Computed values

Q: What does OFR2 give for La3Pd4Cu4 intermetallic (Immm)?
A: The density of states within about 0.4 eV of the Fermi energy is 0.447 states/eV per atom.

Task: estimate the DFT (r2SCAN) result for HfCrCN (P21/c).
Answer: magnetic moment 0.69 μB per atom

Task: estimate the PET-OMat-S (machine-learned potential) result for Ta8Ni3Pt intermetallic (I4122).
Answer: transverse elastic wave velocity in the polycrystal 2.254 km s⁻¹ and θ_D from the mean sound velocity 297.7 K

Task: estimate the MACE-MPA-0 (machine-learned potential) result for Bi2PbO5 (Cmc21) (remark: without LO-TO splitting).
Answer: highest optical phonon frequency at Γ 599 cm⁻¹